Computed values

At the r²SCAN+rVV10 level, BaZnO2(10-10) [P3_121] deposited on MgH2(100) [P4_2/mnm] shows a work per unit area to separate the interface into two free surfaces of 1.29 J/m2, a shortest distance across the interface of 1.66 Å and a dipole potential step across the interface of -0.72 eV.
At the r²SCAN+rVV10 level, I4/mcm Ni2B(101) on I4/mcm CuAl2(101) shows a work per unit area to separate the interface into two free surfaces of 3.90 J/m2, a shortest distance across the interface of 2.13 Å and a contact potential Vc of 0.34 eV.
At the r²SCAN+rVV10 level, Al2O3(01-12) [R-3c] deposited on Ba2ZnN2(110) [I4/mmm] shows a work per unit area to separate the interface into two free surfaces of 1.20 J/m2, a shortest distance across the interface of 1.91 Å and a dipole potential step across the interface of 1.93 eV.
At the r²SCAN+rVV10 level, CuBr(110) [F-43m] deposited on Ga2O3(100) [C2/m] shows a work per unit area to separate the interface into two free surfaces of 0.22 J/m2, a shortest distance across the interface of 1.98 Å and a dipole potential step across the interface of 0.34 eV.
According to r²SCAN+rVV10, InGaAs2(112) [P-4m2] [zincblende (110)] deposited on CdSe(110) [F-43m], lattice match 2 has a reversible work per unit area to separate the interface into two free surfaces of 1.15 J/m2, a minimum film–substrate interatomic distance of 2.50 Å and a potential energy step across the interfacial dipole layer of -0.17 eV.
According to r²SCAN+rVV10, Ag3Sn(001) [Pmmn] deposited on IrO2(110) [P4_2/mnm] has a work per unit area to separate the interface into two free surfaces of 1.87 J/m2, a shortest distance across the interface of 2.19 Å and a contact potential Vc of -1.65 eV.
According to r²SCAN+rVV10, I-42d MgSiAs2(001) on I-42m Cu2CdGeSe4(001) has a work per unit area to separate the interface into two free surfaces of 0.79 J/m2, a shortest distance across the interface of 2.29 Å and a dipole potential step across the interface of 1.09 eV.
According to r²SCAN+rVV10, P63/mmc WS2(0001) on I-42d AgGaTe2(103) has a work per unit area to separate the interface into two free surfaces of 0.23 J/m2, a shortest distance across the interface of 2.69 Å and a dipole potential step across the interface of -0.26 eV.
At the r²SCAN+rVV10 level, P21/c La2SiO5(10-1) on Fm-3m BaO(100) shows a work per unit area to separate the interface into two free surfaces of 0.66 J/m2, a shortest distance across the interface of 2.25 Å and a dipole potential step across the interface of 1.51 eV.
According to r²SCAN+rVV10, Pt2Si(101) [I4/mmm] deposited on TaO2(110) [P4_2/mnm] has a work per unit area to separate the interface into two free surfaces of 1.55 J/m2, a shortest distance across the interface of 2.17 Å and a contact potential Vc of 1.18 eV.
At the r²SCAN+rVV10 level, a Cd(0001)/CaMoO4(001) stack (remark: this method failed a lab check: a work of adhesion's change between two substrates) shows a reversible work per unit area to separate the interface into two free surfaces of 0.39 J/m2, a work of adhesion (capped at twice the metal surface energy) of 0.39 J/m2 and a contact angle θ of 99 °.
According to r²SCAN+rVV10, AlSb(111)B [F-43m] deposited on BaTe2(100) [I4/mcm] has a work per unit area to separate the interface into two free surfaces of 1.01 J/m2, a shortest distance across the interface of 2.61 Å and a dipole potential step across the interface of 0.72 eV.
At the r²SCAN+rVV10 level, HfRu(100) [Pm-3m] deposited on PrN(100) [Fm-3m] (remark: this method failed a lab check: work of separation) shows a work per unit area to separate the interface into two free surfaces of 2.20 J/m2.
At the r²SCAN+rVV10 level, GdSb(100) [Fm-3m] deposited on Ag2MoO4(110) [Fd-3m] (remark: this method failed a lab check: work of separation) shows a work per unit area to separate the interface into two free surfaces of 1.45 J/m2.
At the r²SCAN+rVV10 level, I4/mmm TiAl3(101) on I41/a NbO2(101) (remark: this method failed a lab check: work of separation) shows a work per unit area to separate the interface into two free surfaces of 2.38 J/m2.
At the r²SCAN+rVV10 level, LaGa2(0001) [P6/mmm] deposited on CrSb(0001) [P6_3/mmc] shows a work per unit area to separate the interface into two free surfaces of 3.11 J/m2, a shortest distance across the interface of 3.21 Å and a contact potential Vc of -1.38 eV.
According to r²SCAN+rVV10, LaCuO2(01-12) [R-3m] deposited on Sr2TiO4(001) [I4/mmm] has a work per unit area to separate the interface into two free surfaces of 1.10 J/m2, a shortest distance across the interface of 2.43 Å and a dipole potential step across the interface of 1.25 eV.
According to r²SCAN+rVV10, SrBi2O4(100) [C2/m] deposited on CuGaTe2(110) [I-42d] has a work per unit area to separate the interface into two free surfaces of 0.57 J/m2, a shortest distance across the interface of 1.84 Å and a dipole potential step across the interface of -2.24 eV.
At the r²SCAN+rVV10 level, an Au(111)/YVO4(110) stack (remark: this method failed a lab check: a work of adhesion's change between two substrates) shows a reversible work per unit area to separate the interface into two free surfaces of 0.47 J/m2, a work of adhesion (capped at twice the metal surface energy) of 0.47 J/m2 and a contact angle θ of 128 °.
At the r²SCAN+rVV10 level, I41md NbP(101) on Cm B4C(010) (remark: this method failed a lab check: work of separation) shows a work per unit area to separate the interface into two free surfaces of 3.20 J/m2.
According to r²SCAN+rVV10, Sn(100) on CaWO4(112) (scheelite structure) (remark: this method failed a lab check: a work of adhesion's change between two substrates) has a reversible work per unit area to separate the interface into two free surfaces of 0.40 J/m2, a work of adhesion (capped at twice the metal surface energy) of 0.40 J/m2 and a contact angle θ of 109 °.
At the r²SCAN+rVV10 level, LaPd3(111) [Pm-3m] deposited on CaPtF6(01-12) [R-3] (remark: this method failed a lab check: work of separation) shows a work per unit area to separate the interface into two free surfaces of 2.37 J/m2.
According to r²SCAN+rVV10, Fm-3m HfO2(110) on I41/a CaMoO4(001) has a work per unit area to separate the interface into two free surfaces of 0.74 J/m2, a shortest distance across the interface of 2.18 Å and a dipole potential step across the interface of 0.00 eV.
According to r²SCAN+rVV10, Nb2AlC(0001) [P6_3/mmc] deposited on YGa2(10-11) [P6/mmm] has a work per unit area to separate the interface into two free surfaces of 3.57 J/m2, a shortest distance across the interface of 2.64 Å and a contact potential Vc of 0.61 eV.